Calculations on Sr2Ag2Al in Immm, #71 with r2SCAN yield a heat of formation of -0.29 eV/atom.

Calculations on AgCd8Zn23Te32 in P-42m, #111 with r2SCAN+rVV10 yield a heat of formation of -0.49 eV/atom.

Calculations on palladium monoselenide in P4_2/m, #84 with r2SCAN yield a heat of formation of -0.39 eV/atom.

Calculations on Cu8Ga in I4/mmm, #139 with r2SCAN yield a heat of formation of -0.04 eV/atom.

With r2SCAN, we obtain for In7Ga8Al16MoO48 in C2, #5 a heat of formation of -2.52 eV/atom.

Calculations on Ne63Li in Fm-3m, #225 with r2SCAN yield a heat of formation of -0.01 eV/atom.

Calculations on ScInTe3 in Cmc2_1, #36 with r2SCAN+rVV10 yield a heat of formation of -0.91 eV/atom.

Calculations on Ca3Co4Ge4 in I-43m, #217 with r2SCAN yield a heat of formation of -0.44 eV/atom.

With r2SCANh, we obtain for In24GaAl7P32 in P-43m a heat of formation of -0.48 eV/atom.

With r2SCAN+rVV10, we obtain for Ag8CrSn3Te4S8 in Fmm2 a heat of formation of -0.23 eV/atom.

With r2SCAN, we obtain for Sc2GeSe in R-3m, #166 a heat of formation of -1.42 eV/atom.

Calculations on WO(SO4)2 in P21/c with r2SCAN+rVV10 yield a heat of formation of -1.57 eV/atom.

With r2SCAN+rVV10, we obtain for Ho2V2O7 in Fd-3m a heat of formation of -3.34 eV/atom.

Calculations on alpha-lead(IV) oxide with r2SCAN+rVV10 yield a heat of formation of -1.03 eV/atom. Measurements on it find a formation enthalpy of -265.77 kJ/mol (α, orthorhombic, 298 K).

Calculations on SrAgP in P6_3/mmc, #194 with r2SCAN yield a heat of formation of -0.89 eV/atom.

With r2SCAN, we obtain for TaNi15Cu4 in P4/mmm a heat of formation of -0.02 eV/atom.

Calculations on Ca2Ge3O8 in C2/m, #12 with r2SCAN yield a heat of formation of -2.36 eV/atom.

With r2SCAN+U, we obtain for Rb2NaFeF6 in Fm-3m, #225 a heat of formation of -2.98 eV/atom.

Calculations on CuAu-ordered GaAlAs2 with r2SCAN yield a heat of formation of -0.54 eV/atom.

Calculations on Bi7NbAs8S24 in P1 with r2SCAN+rVV10 yield a heat of formation of -0.30 eV/atom.

With r2SCAN+rVV10, we obtain for CuHg2BTe4 in I-4, #82 a heat of formation of -0.01 eV/atom.

With r2SCAN+rVV10, we obtain for K2TcBr4Cl2 in I4/mmm a heat of formation of -1.41 eV/atom.

With r2SCAN+rVV10, we obtain for Na12Cd7In in R-3, #148 a heat of formation of -0.05 eV/atom.

With r2SCAN, we obtain for CaSiN in P-3m1 a heat of formation of -0.93 eV/atom.